1. AgCuAl<sub>2</sub>S<sub>4</sub>(100) slab in I-42m, 13.3 Å film: r2SCAN+D3(BJ)-ATM electron affinity χ 5.0 eV
2. wolframite-type ScTaO<sub>4</sub>(110) slab in P2/c, 11.0 Å film: DFT (PBEsol) electron affinity χ 3.2 eV
3. CaMgF<sub>4</sub>(010) slab in C2/c, 10.8 Å film: r2SCAN meta-GGA electron affinity χ 2.1 eV
4. CsLiPbSe<sub>2</sub>(100) slab in C2/m, 7.6 Å film: HSE06 hybrid DFT electron affinity χ 2.3 eV
5. AlGeTe<sub>3</sub>, neutral tellurium-site vacancy (VTe) in a sheet, 40-atom cell: HSEsol electron affinity χ 4.0 eV
6. Na<sub>4</sub>GaI<sub>5</sub>(100) slab in C2/m, 19.7 Å film: SCAN electron affinity χ 2.0 eV
7. CdHg<sub>2</sub>SeTe<sub>2</sub>(100) slab in Imm2, 11.3 Å film: r2SCAN meta-GGA electron affinity χ 4.5 eV
8. Ca2Cu2PAs in P-6m2, (11-20) surface, 6.1 Å film: N12-SX electron affinity χ 3.2 eV
9. Na<sub>2</sub>H<sub>6</sub>PtO<sub>6</sub> in P-3, two-dimensional crystal, 2 layers: DFT-LDA electron affinity χ 2.0 eV
10. CsKNaP(10-10) slab in P-3m1, 9.0 Å film: DFT (PBEsol) electron affinity χ 1.8 eV
11. ordered GaP<sub>0.2</sub>As<sub>0.6</sub>Sb<sub>0.2</sub>(010) slab in Imm2, 8.1 Å film: DFT-LDA electron affinity χ 4.1 eV
12. CaLa<sub>2</sub>ZrO<sub>6</sub>(10-10) slab in R-3, 5.2 Å film: HSE06 hybrid DFT electron affinity χ 1.6 eV